Computed values

Crystal & System & Theory & Remark & Result \\
\hline
densified a-SiO₂ & one NH3 molecule, at one supercell's bottleneck, ringed by 6 Si and 6 O atoms and centred 2.05 Å from the nearest atom of the empty host, with a closest H–O contact of 1.70 Å & transition-state theory on r2SCAN+rVV10 & not checked against measurements; the glass is a bond-switching model; may hold only below about 10^5 Pa; a lower path may be missing; uncertain by an order of magnitude or more; a real film may be far more permeable & log10(P in mol/m/s/Pa) for the given cell, dilute-gas regime, 25 °C -48.3 \\
a-InGaZnO₄ cooled at a rate of 270 × 10¹² K/s & O atom (bonded to 2 In and 1 Zn; 3.22 Å from the defect) at interstitial H (charge -1; as H on metal; nearest metals In at 1.8 Å, Zn at 2.0 Å, Zn at 2.5 Å, Ga at 3.2 Å and Zn at 3.2 Å) & r2SCAN & such values missed their lab check; a learned potential made the glass; usually not the lowest form at this charge; includes a lasting rearrangement of the glass & oxygen-17 quadrupolar coupling C_Q 4.49 MHz; electric field gradient asymmetry parameter 0.65 \\
gaseous MoO2Cl2(AsH3) & name: (arsine)dichlorodioxomolybdenum & PBE0-D3(BJ)//ωB97X-D3(BJ) & not checked against measurements & vertical ionization energy 10.15 eV; ionization energy (adiabatic) 8.96 eV; EA_vert 1.56 eV; EA_ad (anion is a loosely bound fragment complex) 2.66 eV; VDE (fragmented anion, loosely held together) 3.19 eV \\
CH₂CHCHC(ads) → CHCHCHC(ads) + H(ads) on the Ru(0001) surface & - & rev-vdW-DF2 & - & TS C···H distance (bond cleavage) 1.50 Å; transition-state imaginary-mode wavenumber with immobile slab atoms, sign dropped 787 1/cm; net Bader charge of the adsorbate at the transition state -0.83 e; ZPE(TS) − ZPE(reactant state) -0.15 eV \\
N(CH₃)₂ adsorbed on the Mo(111) surface & - & rev-vdW-DF2 & - & shortest N-Mo distance (adsorbate N, surface Mo) 2.19 Å; longest C-H bond length in the adsorbate 1.12 Å; C-N bond length of the adsorbed species 1.47 Å \\
a-HfO₂ with a surface OH coverage of 6.7 per nm² & reaction O-H* + HfCp(NMe2)3 → O-Hf(C5H5)(NMe2)2* + HNMe2 (HfCp(NMe2)3 = (cyclopentadienyl)tris(dimethylamido)hafnium) at a full inhibitor layer of ethanethiol (bound by EtSH + OH* → C2H5S* + H2O; 3.3 per nm²), less one molecule per cell,, 1.19 nm² surface unit cell & rev-vdW-DF2//r2SCAN+rVV10 & not checked against measurements; one patch of a glass that a learned potential made & ΔE, separated reactants → separated products -0.95 eV \\
gas-phase addition reaction of RuOF₄ with H₂O giving Ru(OH)₂F₄ & - & ωB97M-V//ωB97X-D3(BJ) & not checked against measurements; spin-contaminated & ΔH_r(T = 298 K) 70.8 kJ mol⁻¹; molar Gibbs energy change on reaction at 100 °C and a pressure of 1 bar 110.6 kJ mol⁻¹; molar Gibbs energy change on reaction at 200 °C and a pressure of 1 bar 121.1 kJ mol⁻¹; molar Gibbs energy change on reaction at 300 °C and a pressure of 1 bar 131.3 kJ mol⁻¹; molar Gibbs energy change on reaction at 400 °C and a pressure of 1 bar 141.2 kJ mol⁻¹ \\
bare α-Al2O3(0001) & recoil ejection of Al from the surface, aluminum at a depth of 1.01 Å from the slab's highest atom, attached through 6 Al–O bonds, recoiling perpendicularly outward, 0 K, 1.37 nm² cell & r2SCAN molecular dynamics & not checked against measurements & outward E_kin of Al after escape (estimate for 25.2 eV recoil) 1.02 eV; outward E_kin of Al after escape (estimate for 29.86 eV recoil) 8.08 eV \\
nitrided SiO2 on Si(110) & Si atom (bonded to 1 O at 1.61 Å, 1 N at 1.78 Å and 2 Si at 2.32 to 2.40 Å; 1.8 Å from the defect's centre; 0.7 Å into the Si from the interface) at an N dangling bond (backed by two Si) (charge +1; 0.2 Å into the Si from the interface) in a stack & r2SCAN ΔSCF on HSE06 geometries & atoms' shifts narrowly missed their lab check; one small model of the interface; the defect has rebonded away from its first site; a final state kept from drawing electrons into an empty level; the frozen core made Si's shifts 12% too large in test molecules & Si 2p core-level binding-energy shift ΔE_B from the average peak position inside the pristine silicon 1.94 eV \\
the reaction Mo(cyclo[CCHCHCHCHCH])(C6H6)* → Mo(C6H6)* + cyclo[CCHCHCHCHCH]* on Mo/N-terminated β-Mo2N(001) & - & RPBE//rev-vdW-DF2 & this method puts whole depositions too far uphill & reaction energy with each species adsorbed separately 0.11 eV \\
otherwise H-covered Si(001)-(2×1) with SB steps (rebonded) & reaction Ge2H6(g) → GeH3* + GeH3* (dissociative adsorption) at the two atoms of the upper terrace's last dimer (bare Si and bare Si), surface cell area 4.73 nm² & transition-state theory on HSE06-D3(BJ)//r2SCAN+rVV10 with a ωB97M-V cluster correction & r2SCAN+rVV10 missed its lab check on barriers & log10(k/s⁻¹) from the adsorbed state at 800 °C 9.1; log10(k/s⁻¹) from the adsorbed state at 1000 °C 9.6 \\